cubic NiGaCr4S8 (nickel gallium chromium sulfide) [F-43m, no. 216] by r²SCAN shifted to the HSE06 gap → refractive index extrapolated to infinite wavelength 3.14, electronic dielectric constant 9.86, optical constant n at 589 nm 4.11, direct-transition absorption onset at α = 1 × 10⁴ cm⁻¹ 1.58 eV, computed optical absorption onset relative to Eg 0.16 eV, direct-transition absorption onset at α = 10 × 10⁴ cm⁻¹ 1.96 eV